Computed values

Q: What does DFT (PBE) give for tetragonal Li$_{2}$MgBi (P4/mmm, #123) (remark: doubtful: the cell and its end members may not have kept one structure)?
A: The enthalpy of mixing ΔH$_{mix}$ from the P4/mmm end members LiBi and LiMg is -126.4 meV/atom.